Σ19 (32-50)[0001] symmetric tilt grain boundary in hcp Hf by PBEsol + Landauer transport (remark: the same calculation in r2SCAN missed its lab check; may depend on the cell's size) => specific resistance 1.54 fΩ m², mean electron reflection probability 44.8 %, Landauer conductance per area 0.2913 ×10¹⁵ S/m²
aqueous conversion of [Co(H2P2O7)(H2O)4] (octahedral, quartet, ligand bound by 2 phosphoryl O, protonated at phosphoryl O ×2) to [Co(H2P2O7)(H2O)5] (octahedral, quartet, ligand bound by 1 phosphoryl O, protonated at phosphoryl O ×2), balanced by liquid water; ligand, in any protonation state: pyrophosphate by ωB97M-V/SMD//B3LYP-D4 with 12 explicit outer waters and a learned potential's vibrations (remark: not checked against measurements; unsure by about 10 kJ/mol) => standard Gibbs energy change at 25 °C 1.0 kJ/mol
Pca2₁ Hf0.5Zr0.5O2 with 3.12% Be on cation sites, compensated by vacancies on 1.56% of O sites, (111) film, equibiaxial strain 0%, one SQS realization, cell contents Zr16Hf15BeO63 by r2SCAN meta-GGA (remark: not checked against measurements) => lattice constant a 5.261 Å, lattice constant b 5.056 Å, lattice constant c 5.091 Å
Al3Sc (scandium trialuminide) in Pm-3m, substitutional Si on the Al sublattice at an anti-phase boundary on (111), with a 1/2[1-10] translation across the fault, measured from the value at its bulk site by RPBE on rescaled r²SCAN geometries (VASP) (remark: not checked against measurements) => site energy (1.1 Å from the fault's middle, beside 8 Al and 4 Sc) -0.127 eV, site energy (1.1 Å from the fault's middle, beside 9 Al and 3 Sc) -0.053 eV
an O vacancy in amorphous InGaZnO4 (cooled at 270 K/ps), mean over sites by r2SCAN meta-GGA (remark: a learned potential made the glass; not checked against measurements) => lowest single-hop barrier (charge +2, the vacancy moves) 0.67 eV
bare Al(111), Si atom (bonded to N and 3 C) of intact adsorbed SiMe3(NMe2), coverage 0.91 per nm² by r²SCAN ΔSCF on r²SCAN+rVV10 geometries (remark: not checked against measurements; the hole is probably overscreened in this small cell) => core-level Si 2p3/2 binding-energy shift (relative to Si bonded to N and 3 C in gaseous SiMe3(NMe2), after adding the adsorbate-free surface's work function) 0.15 eV, final-state (screening) part of the Si 2p3/2 shift (relative to Si bonded to N and 3 C in gaseous SiMe3(NMe2), after adding the adsorbate-free surface's work function) -1.61 eV
gaseous CF3I, name: trifluoroiodomethane by binary-encounter-Bethe (BEB) theory on Hartree-Fock orbitals with an ωB97M-V threshold (remark: not checked against measurements) => electron-impact ionization rate coefficient (Maxwellian electrons, kT = 2 eV) 2.5e-16 m³/s, electron-impact ionization rate coefficient (Maxwellian electrons, kT = 3 eV) 2e-15 m³/s, electron-impact ionization rate coefficient (Maxwellian electrons, kT = 5 eV) 1.2e-14 m³/s, electron-impact ionization rate coefficient (Maxwellian electrons, kT = 10 eV) 5.8e-14 m³/s
bare C54-phase TiSi2(001), surface Ti atom (bonded to 8 Si, and to O of the adsorbate; level with the adsorbate-free surface's top heavy atom; one of 2 alike) beside intact adsorbed EtCOOH, adsorbed at a surface density of 0.64 × 10¹⁴ per cm² by r²SCAN on r²SCAN+rVV10 geometries (remark: the thin slab distorts; the surface is metastable, as it has a lower form; a bond of the surface opens) => Bader charge of Ti (ground state) 1.28 e, Bader charge of Ti (with the core hole, counting its charge) 0.89 e
amorphous oxide with a metal composition of In:Ga:Zn = 5:1:6, In atom (with a share of the trapped electrons; neighbours O at 2.18, 2.25 and 2.27 Å; nearest metal Zn at 2.56 Å; 3.16 Å from the defect) at an O vacancy holding one H (charge -1; as H on metal; the missing O was bonded to 2 In and 2 Zn; nearest metals Zn at 1.9 Å, In at 2.1 Å, In at 2.1 Å, Zn at 2.5 Å and In at 3.2 Å) by r2SCAN meta-GGA (remark: a learned potential made the glass; it may ionize in a larger cell; metals trap two of the electrons, and in HSE06 such forms are almost never as stable as charge +1) => gain of s electrons in the atom's sphere (relative to the same atom without the defect) 0.26
supported Ti_5 cluster on 1L HfS2 (1T polytype), before reaction with the surface by rev-vdW-DF2 (remark: the same calculation in r2SCAN+rVV10 missed its lab check) => energy of the heaped or upright form less the flat-lying form 0.10 eV
C2H4 adsorbed on Ir(211), supercell area of 1.09 nm² by r²SCAN+rVV10//rev-vdW-DF2 (remark: a forced packing, past saturation) => mean adsorption energy per adsorbate (negative if bound) (7.3 per nm²) -1.25 eV, mean adsorption energy per adsorbate (negative if bound) (8.2 per nm²) -0.78 eV
non-crystalline Al2O3 with 7.2 surface OH groups per square nanometer, bis(cyclopentadienyl)ruthenium adsorbed, at a gas pressure of 10 Pa, in a 1.11 nm² simulation cell by transition-state theory on HSE06-D3(BJ)//r²SCAN+rVV10 (remark: not checked against measurements; one patch of a glass that a learned potential made; the slab has a lower form) => log10 of the equilibrium fractional coverage by the intact molecule, ignoring reactions (250 °C) -3.8
vacant O site in amorphous Ga2O3, model 3 (180 atoms/cell) by r²SCAN + transition-state theory (remark: a learned potential made the glass; not checked against measurements) => activation energy of the defect's diffusivity (charge +2, 100 to 400 °C) 1.51 eV, log10 of the diffusivity's Arrhenius prefactor in cm²/s (charge +2, 100 to 400 °C) -2.2
interstitial H2 molecule in a-InGaO with In:Ga = 3:1, avg. of sites next to voids, EC − EF = 0, ref. H2(g) by HSE06 hybrid DFT (remark: a learned potential made the glass; not checked against measurements) => formation energy (charge 0, where H2 stays whole) 0.35 eV
thermally driven ALD of NiSi by alternating exposure of the mixed nickel/silicon-terminated NiSi(111) surface to (cyclopentadienyl)nitrosylnickel and then Si3H8, doses: 10 Pa for 2 s then 100 Pa for 10 s, with 5 s purges by a mean-field microkinetic model on r²SCAN+rVV10//rev-vdW-DF2 (worse than guessing on published processes) (remark: this model missed its lab check; the model has no sink for the precursor's carbon, so any that stays limits growth; saturation is unsure, as dense layers rebuild the surface; no growth of NiSi, with solid Si3N4 favoured; that may be false, as this functional puts deposition too far uphill; not yet steady) => net Ni growth per cycle (200 °C) 0.0055 atoms/nm², net Si growth per cycle (200 °C) 0.040 atoms/nm², net Ni growth per cycle (300 °C) 0.011 atoms/nm², net Si growth per cycle (300 °C) 0.022 atoms/nm²
hydrogen-covered AlN(000-1), reaction Al(CH3)3(g) + H* → Al(CH3)2* + CH4(g) (exchange with a surface group; the molecule's C atom bonds to the surface group's H atom, and the rest of the molecule stays on the surface) at a surface N atom, θ_H = 0.75 ML, cell area 1.00 nm² by r²SCAN+rVV10 => zero-point correction to the activation barrier (from the adsorbed state) -0.12 eV, zero-point correction to the transition-state energy (relative to the separated reactants) -0.03 eV, zero-point correction to the adsorption energy before reaction 0.09 eV, zero-point correction to the reaction energy (from the separated reactants to the separated products) 0.03 eV
gaseous Si(vinyl)F3, name: trifluoro(vinyl)silane by binary-encounter-Bethe (BEB) theory on Hartree-Fock orbitals with an ωB97M-V threshold (remark: not checked against measurements) => total electron-impact ionization cross section at 100 eV 8.93 Å², total electron-impact ionization cross section at 200 eV 7.82 Å², total electron-impact ionization cross section at 500 eV 4.97 Å², total electron-impact ionization cross section at 1000 eV 3.12 Å²
amorphous In-Ga-Zn oxide (In:Ga:Zn = 2:2:1), O atom (bonded to 1 In, 1 Ga and 1 Zn; 2.95 Å from the defect) at interstitial H (charge -1; as a hydroxyl; nearest metals Zn at 2.2 Å, In at 2.5 Å, In at 2.6 Å, Ga at 2.7 Å and Zn at 2.7 Å) by r2SCAN meta-GGA (remark: not checked against measurements; a learned potential made the glass; metals trap two of the electrons, and in HSE06 such forms are almost never as stable as charge +1; includes a lasting rearrangement of the glass; without the cell's charged background, about 0.2 eV higher per unit of positive charge; with the core hole its sign may differ) => initial-state O 1s binding-energy shift (relative to its element's mean in the defect-free film) -0.17 eV, initial-state O 1s binding-energy shift (relative to the same atom without the defect) 0.10 eV
CH2CCHC adsorbed on Co(0001) by rev-vdW-DF2 => shortest bond from adsorbate C to surface Co 1.85 Å, longest C-C bond length within the adsorbate 1.44 Å, C-H bond length within the adsorbate 1.10 Å
F-for-O substitution in amorphous In-Ga oxide with 1 In to every 5 Ga, charge -1, as a fluoride ion, with two electrons trapped near it, with F bonded to Ga at 1.84 Å, In at 2.27 Å by r2SCAN meta-GGA (remark: a learned potential made the glass) => highest harmonic wavenumber of the defect's atoms, with the host held 470 cm-1, Bader charge of that F -0.78 e
gas-phase ligand-exchange reaction TiCl4 + SiH2Cl2 → TiHCl3 + SiHCl3 by CCSD(T)//ωB97X-D3(BJ) (remark: not checked against measurements) => reaction enthalpy at 298 K 80.9 kJ/mol
amorphous SiO2 surface carrying 4.1 × 10¹⁴ OH/cm², band of the Si-H stretch of SiH3 bonded to O (the higher in wavenumber of 2 such; one mode per cell) at the reacting site before the step O-H* + O-SiH3* → (O)2SiH2* + H2 (earlier: SiH3(NiPr2) binds at O-H and loses NiPr2 as HNiPr2), 1.5 nm² surface cell by rev-vdW-DF2 (remark: one small patch, and a learned potential made the glass) => mean length of the stretching bonds 1.489 Å
third transition state in the aqueous cleavage of the Si-O bond of Si(OH)3-OPO(OH)2 (a cluster model of phosphosilicate glass) by acid hydrolysis with H3O⁺, 3 further explicit waters, etchant at 1 mol/L, associative path; at this point: Si-O breaks by B3LYP-D4/C-PCM => Si-O distance (bond to the leaving group) 2.105 Å, magnitude of the imaginary frequency 89 cm-1
bare (100) face of TiN, Si atom (bonded to 3 H and Si, and to N of the surface) of intact adsorbed Si2H6, adsorbed at a surface density of 0.86 × 10¹⁴ per cm² by RPBE ΔSCF on r²SCAN+rVV10 geometries (remark: its lab check passed, but had no case like this) => core-level Si 2p3/2 binding energy (from the Fermi level, calibrated to one measured line) 101.32 eV
amorphous oxide with a metal composition of In:Ga:Zn = 1:2:1, Ga atom (bonded to 4 O at 1.84 to 1.89 Å), pristine, quenched model 4 by LAK on r²SCAN geometries (remark: such values missed their lab check; a learned potential made the glass) => quadrupole coupling C_Q of ⁷¹Ga -16.7 MHz
the aqueous cleavage of the B-F bond of [BF3-F]⁻ by water, 3 further explicit waters, in pure water, direct path with no adduct by r²SCAN-D4/SMD//B3LYP-D4 (remark: this method missed its lab check) => Gibbs energy barrier at 25 °C (largest rise from the reactants or any minimum reached first) 127.5 kJ/mol, log10 of the Eyring rate per bond in s⁻¹ (25 °C, in pure water) -9.5
gas-phase dissociative electron attachment e⁻ + BH2Ph → BH2 + Ph⁻ by PBE0-D3(BJ)//ωB97X-D3(BJ) (remark: not checked against measurements) => thermochemical threshold energy at 0 K 4.11 eV
Si (silicon) in Fd-3m, ordered alloy with Pb substituting for 1 of 16 Si atoms, F-43m Si15Pb cell, zero net charge, [111] tensile loading, transverse and shear stresses relaxed by RPBE (remark: not checked against measurements; earlier instabilities weren't tested) => ideal tensile strength (first peak of the true stress) 14.8 GPa, engineering tensile strain at the peak stress 15 %, change in the ideal tensile strength from the pure host's -19.3 %
amorphous In-Ga-Zn oxide (In:Ga:Zn = 1:1:4), O atom (neighbours Zn at 1.95 Å (which has 4 O), In at 2.11 Å (5 O), In at 2.18 Å (5 O), Zn at 2.21 Å (5 O); 2.82 Å from the defect) at an O vacancy (charge +2; the missing O was bonded to 1 In and 3 Zn; nearest metals Zn at 2.4 Å, Zn at 2.4 Å, Zn at 2.4 Å, In at 2.6 Å and Zn at 3.1 Å) by r2SCAN meta-GGA (remark: such values missed their lab check; a learned potential made the glass; includes a lasting rearrangement of the glass) => quadrupole coupling C_Q of ¹⁷O -3.75 MHz, field-gradient asymmetry η 0.32
amorphous oxide with a metal composition of In:Ga:Zn = 3:2:1, In atom (with a share of the trapped electrons; neighbours O at 2.04, 2.21, 2.39 and 2.39 Å; H at 1.89 Å; nearest metal Ga at 2.68 Å; 1.74 Å from the defect) at an O vacancy holding one H (charge -1; as H on metal; the missing O was bonded to 3 In and 1 Ga; nearest metals Ga at 1.6 Å, In at 1.7 Å, In at 2.3 Å, In at 2.5 Å and Ga at 3.7 Å) by HSE06 on r²SCAN geometries (remark: such values missed their lab check, which had only other elements; a learned potential made the glass; it may ionize in a larger cell; metals trap two of the electrons, and in HSE06 such forms are almost never as stable as charge +1; the sign means little, as η is near 1) => quadrupole coupling C_Q of ¹¹⁵In 236 MHz, field-gradient asymmetry η 0.94
electron-impact dissociative attachment of CoOF gas forming CoF and O⁻ by B2GP-PLYP-D3(BJ)//ωB97X-D3(BJ) (remark: not checked against measurements; a ground state's spin is unsure) => thermochemical threshold energy at 0 K 3.40 eV
Al(CH3CH(CH2)CH3)Br2 adsorbed on Al-terminated γ-TiAl(110) by rev-vdW-DF2 (remark: this method missed its lab check) => adsorption energy (negative if bound) -1.96 eV, formation energy (against Al(s), HBr(g), CH4(g) and H2(g)) -1.56 eV